First-principles data

* CrSnMoO6 (space group P42nm, no. 102), temperature: 600 K: r²SCAN+U κ_L 10 W/m·K, isotopically pure lattice thermal conductivity 10 W/m·K, lattice thermal conductivity at a crystallite size of 100 nm 6.5 W/m·K, lattice contribution to the thermal diffusivity 3.0 mm²/s, volumetric heat capacity at constant volume 3.41 MJ/(m³ K), heat-capacity-weighted relative anharmonic linewidth (% of phonon frequency) 2.2
* Zr2Se3S (space group Pmn21), at 300 K: r²SCAN+rVV10 κ_L 6.4 W/m·K, isotopically pure lattice thermal conductivity 6.5 W/m·K, lattice thermal conductivity at a crystallite size of 100 nm 3.8 W/m·K, lattice contribution to the thermal diffusivity 4.2 mm²/s, volumetric heat capacity at constant volume 1.54 MJ/(m³ K), heat-capacity-weighted relative anharmonic linewidth (% of phonon frequency) 2.2
* Si2ON2 (space group Cmc21), at 300 K: r²SCAN κ_L along a 77 W/m·K, b-axis lattice thermal conductivity 97 W/m·K, LTC along the c-axis 100 W/m·K
* Ca2MgAs2 (space group Cmc21), at 300 K: r²SCAN+rVV10 κ_L 3.2 W/m·K, isotopically pure lattice thermal conductivity 3.2 W/m·K, lattice thermal conductivity at a crystallite size of 100 nm 2.3 W/m·K, lattice contribution to the thermal diffusivity 2.1 mm²/s, volumetric heat capacity at constant volume 1.55 MJ/(m³ K), heat-capacity-weighted relative anharmonic linewidth (% of phonon frequency) 1.4
* Ta4Rh5Sb5 (space group I-4), at 300 K: r²SCAN κ_L 12 W/m·K, isotopically pure lattice thermal conductivity 12 W/m·K, lattice thermal conductivity at a crystallite size of 100 nm 5.5 W/m·K, lattice contribution to the thermal diffusivity 6.2 mm²/s, volumetric heat capacity at constant volume 1.90 MJ/(m³ K), heat-capacity-weighted relative anharmonic linewidth (% of phonon frequency) 0.50
* Y2Cu(SO4)2(TeO3)2 (space group P-1, no. 2), temperature: 300 K: r²SCAN κ_L 2.4 W/m·K, isotopically pure lattice thermal conductivity 2.4 W/m·K, lattice thermal conductivity at a crystallite size of 100 nm 1.9 W/m·K, lattice contribution to the thermal diffusivity 1.1 mm²/s, volumetric heat capacity at constant volume 2.20 MJ/(m³ K), heat-capacity-weighted relative anharmonic linewidth (% of phonon frequency) 2.4
* ordered Hf0.5Ti0.5S2 (space group P2/m, no. 10), temperature: 300 K: r²SCAN+rVV10 κ_L 3.2 W/m·K, isotopically pure lattice thermal conductivity 3.3 W/m·K, lattice thermal conductivity at a crystallite size of 100 nm 2.3 W/m·K, lattice contribution to the thermal diffusivity 1.8 mm²/s, volumetric heat capacity at constant volume 1.78 MJ/(m³ K), heat-capacity-weighted relative anharmonic linewidth (% of phonon frequency) 7.7
* GeIrSe (space group P21), at 600 K: r²SCAN κ_L 8.6 W/m·K, isotopically pure lattice thermal conductivity 8.8 W/m·K, lattice thermal conductivity at a crystallite size of 100 nm 5.3 W/m·K, lattice contribution to the thermal diffusivity 3.8 mm²/s, volumetric heat capacity at constant volume 2.25 MJ/(m³ K), heat-capacity-weighted relative anharmonic linewidth (% of phonon frequency) 0.71
* PdBr2 (space group C2/c, no. 15), temperature: 600 K: r²SCAN+rVV10 κ_L along a 0.38 W/m·K, b-axis lattice thermal conductivity 0.33 W/m·K, LTC along the c-axis 1.8 W/m·K
* CuBeGaSe3 (space group Cm, no. 8), temperature: 600 K: r²SCAN κ_L 4.7 W/m·K, isotopically pure lattice thermal conductivity 4.7 W/m·K, lattice thermal conductivity at a crystallite size of 100 nm 2.6 W/m·K, lattice contribution to the thermal diffusivity 2.3 mm²/s, volumetric heat capacity at constant volume 2.00 MJ/(m³ K), heat-capacity-weighted relative anharmonic linewidth (% of phonon frequency) 3.3
* CoSb2-type RhP2, temperature: 300 K: r²SCAN κ_L 44 W/m·K, isotopically pure lattice thermal conductivity 44 W/m·K, lattice thermal conductivity at a crystallite size of 100 nm 18 W/m·K, lattice contribution to the thermal diffusivity 19 mm²/s, volumetric heat capacity at constant volume 2.28 MJ/(m³ K), heat-capacity-weighted relative anharmonic linewidth (% of phonon frequency) 0.26
* Cu2MgSiSeS3 (space group Cm), at 600 K: r²SCAN κ_L along a 2.5 W/m·K, b-axis lattice thermal conductivity 2.7 W/m·K, LTC along the c-axis 2.4 W/m·K